We ran SG4 on Mg6ZnBeS8 (Amm2) (remark: doubtful) and found that its hole mass (harmonic mean over directions) is 0.615 m_e.
We ran DFT-PBEsol on HgSbAs (R3m) and found that its density of states within about 0.2 eV of the Fermi level is 0.294 states/eV per atom, its mean Fermi velocity is 7.913 10⁵ m/s, its shear modulus (Hill average) is 13.34 GPa, its Young's modulus (Hill average) is 34.60 GPa, its elastic constant C11 is 58.65 GPa and its elastic constant C12 is 27.29 GPa.
We ran DFT-HSE06 on the (1 0 0) face of PtMg2SrGe (I4mm) (8.8 Å film) (remark: doubtful: it includes the strain energy of another functional's geometry) and found that its surface energy is 1.0 J/m².
We ran DFT-PBEsol on Nb5TiGe3 (R3) and found that its bulk modulus is 151 GPa.
We ran DFT-PBEsol on Pt3La3P2 (Cmcm) (remark: without LO-TO splitting) and found that its top optical phonon is 334 cm⁻¹.
When Bi2Pd4Sr (P42/mnm) is calculated with PET-OMat-S (machine-learned potential), the bulk modulus is 82 GPa.
When Cu3Fr3Sb2 (R-3m) is calculated with DFT-r2SCAN, the volume is 37 Å³ per atom.
We ran DFT-PBEsol on Ge substituting for Bi in Mg2BiPO6 (Cmcm) (1 in 4) and found that its net spin moment of the cell is 1 μB and its largest spin moment on one atom is 0.189 μB.
We ran DFT-PBEsol on MnRu5Al10 (I4mm) and found that its density is 6.392 g/cm³, its mean distance to the nearest neighbour is 2.544 Å, its lattice constant a is 4.358 Å, its lattice constant c is 22.71 Å, its mean distance from Mn to its 8 nearest neighbours is 2.574 Å and its mean distance from Ru to its 8 nearest neighbours is 2.571 Å.
When Mo3TaSe8 (Pmm2) is calculated with r2SCAN+D3(BJ), the volume is 21 Å³ per atom.
We ran PET-OMat-S (machine-learned potential) on Sn4Zn4CaBa3 (C2/m) and found that its bulk modulus is 34 GPa.
When the (001) surface of WPt8 (I4/mmm) (7.8 Å film) is calculated with optPBE-vdW, the density of states within about 0.2 eV of the Fermi level is 1.162 states/eV per atom.
When a neutral Mg vacancy (next to 12 Mg) in Mg14YSn (P-6m2) (32-atom cell, from the pure elements) is calculated with MACE-MPA-0 (machine-learned potential), the defect formation energy is 0.8 eV.
When the (110) surface of Zr2Pt2AlBi (I-42d) (11.2 Å film) is calculated with DFT-r2SCAN, the surface energy is 1.7 J/m².
We ran DFT-PBEsol on Se_Te in NiTe (R3m) (1 in 15) and found that its substitution energy is -0.1 eV.
When neutral V_Si in CuYSi (P4/nmm) (24-atom cell) is calculated with optPBE-vdW, the density of states within about 0.4 eV of the Fermi level is 0.483 states/eV per atom.
When Hg substituting for In (site 6 of 6) in In8P3As5 (Cm) (1 in 16) is calculated with DFT-r2SCAN, the substitution energy is 1.6 eV.
We ran DFT-r2SCAN on a neutral Rb vacancy (6-fold site) in Rb4CaBr6 (R-3c) (44-atom cell) and found that its net spin moment of the cell is 0.998 μB and its largest spin moment on one atom is 0.073 μB.
We ran DFT-r2SCAN on Ru_Rh in Rh3W (P63/mmc) (1 in 18) and found that its substitution energy is 0.1 eV.
When the (10-10) face of Sn3CuAuCo (P-3m1) (7.0 Å film) is calculated with DFT-r2SCAN, the density of states within about 0.2 eV of the Fermi level is 0.608 states/eV per atom.
We ran PBEsol+DMFT on Zn6Fe6Hf (C2/m) and found that its largest lasting moment of a d shell in the paramagnet is 1.544 μB and its largest instantaneous moment of a d shell is 2.215 μB.
We ran HISS on the (0 0 1) face of ordered Mg0.5Zn0.5S (Pnma) (6.9 Å film) and found that its computed smallest direct gap is 4.377 eV.
We ran DFT-r2SCAN on neutral V_Ti (site 3 of 3) in NbTi3Zr2N6 (Pm) (24-atom cell, from the pure elements) and found that its defect formation energy is 3.4 eV.
When Ni4CoFe2 (R3m) is calculated with PET-OMat-S (machine-learned potential), the bulk modulus is 168 GPa.